Computed values

Rh(001) on SiO2(111) (α-cristobalite structure) | r2SCAN+rVV10 | interfacial separation 2.48 Å